Calculated properties

Crystal	Case	Functional	Remark	Mean Bader charge of Ta [e]	Mean Bader charge of Hf [e]	Mean Bader charge of Ca [e]	Mean Bader charge of O [e]
HfO2 in the tetragonal P42/nmc phase with 3.12% calcium and 6.25% tantalum substitution on the cation sublattice	stress-free, one quasi-random Hf29Ta2CaO64 cell	r2SCAN+rVV10	the tetragonal cell is distorted, and is tetragonal only on average	3.03	2.74	1.59	-1.36